Simulation summary

With optB86b-vdW, we obtain for orthorhombic RhOCl [Pmmn, #59] a density ρ of 5.26 g/cc, an energy above the lowest-energy combination of other phases of 98 meV per atom and a DOS(EF) of 0.03 per eV per atom.

With DFT-r2SCAN, we obtain for orthorhombic SnHf2O6 [Pca21, #29] a density ρ of 8.69 g/cc, an energy above the lowest-energy combination of other phases of 25 meV per atom and a cohesive energy of 6.80 eV/atom.

With r2SCAN+U, we obtain for rhombohedral IrNi3O6 [R-3, #148] a density ρ of 7.49 g/cc and an energy above the lowest-energy combination of other phases of 85 meV per atom.

With r2SCAN+rVV10, we obtain for AlSBr [P3m1] a density ρ of 3.11 g/cc, an energy above the lowest-energy combination of other phases of 31 meV per atom and a cohesive energy of 4.00 eV/atom.

With r2SCAN+rVV10, we obtain for tetragonal GaNaTe2 [I4/mcm, #140] a density ρ of 5.10 g/cc, an energy above the lowest-energy combination of other phases of -3 meV per atom and a cohesive energy of 3.00 eV/atom.

With DFT-PBEsol, we obtain for cubic Ir6Zr2B [Fm-3m, #225] a density ρ of 17.26 g/cc and a DOS(EF) of 0.37 per eV per atom.

Calculations on CoSCl [R3m] with r2SCAN+rVV10 yield a density ρ of 4.03 g/cc, an energy above the lowest-energy combination of other phases of 79 meV per atom and a cohesive energy of 3.84 eV/atom.

With DFT-r2SCAN, we obtain for tetragonal Mn2LaKO6 [P4/mmm, #123] a density ρ of 5.80 g/cc and a cohesive energy of 5.31 eV/atom.

With r2SCAN+U, we obtain for rhombohedral MoMn3O6 [R3, #146] a density ρ of 5.21 g/cc and an energy above the lowest-energy combination of other phases of 48 meV per atom.

With r2SCAN+U, we obtain for NiTaO4 [P21/c] a density ρ of 7.82 g/cc and an energy above the lowest-energy combination of other phases of 107 meV per atom.

With DFT-r2SCAN, we obtain for trigonal GaSrSiH [P-3m1, #164] a density ρ of 4.11 g/cc, an energy above the lowest-energy combination of other phases of 9 meV per atom and a cohesive energy of 3.41 eV/atom.

Calculations on tetragonal CoVLi2As2 [P-4m2, #115] with DFT-PBE yield a density ρ of 4.95 g/cc, an energy above the lowest-energy combination of other phases of 22 meV per atom, a cohesive energy of 3.80 eV/atom and a DOS(EF) of 0.34 per eV per atom.

With DFT-PBE, we obtain for hexagonal Ru5Sm [P6/mmm, #191] a density ρ of 10.62 g/cc, an energy above the lowest-energy combination of other phases of 271 meV per atom and a DOS(EF) of 2.04 per eV per atom.

Calculations on rhombohedral OH3Br [R3m, #160] with DFT-PBE yield a density ρ of 1.95 g/cc, an energy above the lowest-energy combination of other phases of -36 meV per atom and a cohesive energy of 3.06 eV/atom.

With r2SCAN+rVV10, we obtain for monoclinic Be3Cs2TeS3 [Cc, #9] a density ρ of 4.02 g/cc, an energy above the lowest-energy combination of other phases of 87 meV per atom and a cohesive energy of 3.93 eV/atom.

Calculations on tetragonal CuAcS2 [P4/nmm, #129] with DFT-r2SCAN yield a density ρ of 6.79 g/cc, a cohesive energy of 4.89 eV/atom and a DOS(EF) of 0.052 per eV per atom.

With DFT-PBE, we obtain for orthorhombic UGeN [Cmcm, #63] a density ρ of 10.77 g/cc, an energy above the lowest-energy combination of other phases of -30 meV per atom, a cohesive energy of 6.02 eV/atom and a DOS(EF) of 1.24 per eV per atom.

Calculations on cubic AlVFe2 [Fm-3m, #225] with DFT-PBEsol yield a density ρ of 7.02 g/cc and a DOS(EF) of 0.07 per eV per atom.

With DFT-r2SCAN, we obtain for YNpN2 [P4/nmm] a density ρ of 9.85 g/cc, an energy above the lowest-energy combination of other phases of 2 meV per atom, a cohesive energy of 6.27 eV/atom and a DOS(EF) of 0.42 per eV per atom.

With r2SCAN+U, we obtain for orthorhombic Mn3Li3Rb2O8 [F222, #22] a density ρ of 2.64 g/cc.

Calculations on rhombohedral ScAgS2 [R-3m, #166] with DFT-r2SCAN yield a density ρ of 3.91 g/cc and a cohesive energy of 4.61 eV/atom.

Calculations on monoclinic Bi3PbRh2 [Pm, #6] with DFT-r2SCAN yield a density ρ of 11.66 g/cc, an energy above the lowest-energy combination of other phases of 30 meV per atom, a cohesive energy of 3.59 eV/atom and a DOS(EF) of 0.52 per eV per atom.

With r2SCAN+rVV10, we obtain for trigonal InCuAs2S6 [P31c, #159] a density ρ of 3.89 g/cc, an energy above the lowest-energy combination of other phases of 99 meV per atom and a cohesive energy of 3.39 eV/atom.

With DFT-r2SCAN, we obtain for hexagonal ZrMgSe2 [P63/mmc, #194] a density ρ of 5.60 g/cc, an energy above the lowest-energy combination of other phases of 82 meV per atom and a cohesive energy of 4.55 eV/atom.